Simulation summary

| Formula | Symmetry | Theory | Crystallographic density Dx [g/cc] | Average nearest-neighbor distance [Å] | Lattice constant a [Å] | c [Å] | Mean Zn-site bond distance (CN = 4) [Å] |
|---|---|---|---|---|---|---|---|
| zinc tin oxide ZnSnO2 | #99 | r²SCAN+rVV10 | 5.406 | 2.050 | 3.827 | 4.532 | 1.999 |